Calculated properties

At the vdW-DF level, Ge1 Hf2 N8 Si3 (Pm, No. 6) shows a mean electron mass of 0.56 m_e.

According to DFT-PBE, Al1 Ga1 N3 Y1 (Cm, No. 8) has a mean electron mass of 0.69 m_e.

At the r2SCAN+D3(BJ) level, Cs2BrI (P4/mmm) shows a mean electron mass of 0.32 m_e.

At the r2SCAN+D3(BJ) level, S3 Se3 Sn2 Ti1 (R3, No. 146) (remark: doubtful: the gap is so narrow that the bands may be inverted) shows a mean electron mass of 0.55 m_e.

At the SCAN level, a sheet of Sb4 Se3 Te3 (C2/m, No. 12) (layer count 1) shows a mean electron mass of 0.11 m_e.

According to DFT (LDA), Li12Cl9I2Br (C2/m) has a mean electron mass of 0.43 m_e.

According to DFT (r2SCAN), Ga1 In1 S1 Se1 (R3m, No. 160) has a mean electron mass of 0.17 m_e.

According to DFT (r2SCAN), Al1 Ga1 In1 O6 Sc1 (R3, No. 146) has a mean electron mass of 0.36 m_e.

According to PBE+D3(BJ), a sheet of 1T-hafnium disulfide (2L) has a mean electron mass of 0.43 m_e.

At the r2SCAN+D3(BJ)-ATM level, a sheet of InGaTe2 (P63mc) (3 layers) shows a mean electron mass of 0.28 m_e.

According to PW91, Ge2 Se1 Sn1 Te2 (Cm, No. 8) has a mean electron mass of 0.16 m_e.

According to PBE+D3(BJ), a sheet of Mo1 O8 Te1 Zr1 (P3m1, No. 156) (layer count 1) (remark: doubtful) has a mean electron mass of 2.82 m_e.

According to DFT-PBEsol, Cs1 K1 O6 S2 Zn1 (R3m, No. 160) has a mean electron mass of 0.53 m_e.

At the DFT-PBE level, Hf1 O6 Pb2 Zr1 (I4/m, No. 87) shows a mean electron mass of 0.29 m_e.

At the DFT (LDA) level, a sheet of H2 Mg4 O5 (P-3m1, No. 164) (layer count 1) shows a mean electron mass of 0.81 m_e.

According to DFT-PBEsol, Ga2Al3As5 (Cm) (remark: doubtful: it relaxed to a cell whose proportions differ from the given one's by over 8%) has a mean electron mass of 0.07 m_e.

According to DFT-PBEsol, K1 Li1 O6 Ta2 (C2, No. 5) (remark: doubtful) has a mean electron mass of 2.12 m_e.

At the PW91 level, In1 N3 Sc1 Y1 (Imm2, No. 44) shows a mean electron mass of 0.39 m_e.

At the PBE+D3(BJ) level, a sheet of indium monotelluride (R3m, No. 160) (3L) (remark: doubtful) shows a mean electron mass of 0.11 m_e.

According to PBEsol+D3(BJ), Al2 Ga1 In1 O6 (R3, No. 146) has a mean electron mass of 0.27 m_e.

According to DFT-PBE, H4 K3 Rb1 (Pm-3m, No. 221) has a mean electron mass of 0.48 m_e.

At the DFT (LDA) level, a sheet of Sb2 Se1 Te2 (Pm, No. 6) (2L) shows a mean electron mass of 0.09 m_e.

At the PBE+D3(BJ) level, a sheet of S1 Se1 Sn1 (C2/m, No. 12) (2L) (remark: doubtful) shows a mean electron mass of 0.34 m_e.

At the PBE+D3(BJ) level, a sheet of Mo1 S2 Se2 W1 (Cm, No. 8) (3L) (remark: doubtful) shows a mean electron mass of 0.69 m_e.